Calculated properties

Formula, Space group, Case, Functional, Lowest Γ-point phonon frequency excluding acoustic modes (imaginary reported as negative) [cm⁻¹]
cubic Sc₆Zn₂O, #225, constrained to the Mg₂Sc₆O lattice, HSEsol, -59.71